According to HSE06, a P dopant on an In site (PIn) in cubic InN (on 1 of 16 sublattice sites) has a calculated widest DOS gap near the Fermi level E_F of 0.347 eV and a calculated energy gap between occupied and unoccupied states of 0.000 eV. Experiment gives undoped InN (zincblende, F-43m) a band gap of 0.61 eV (direct).
According to PBEsol, Ni substituting for Co in Ca2CoC2N2 (C2/c) (1 in 4) (remark: doubtful: it relaxed to a cell whose proportions differ from the given one's by over 8%) has a substitutional energy of 0.5 eV.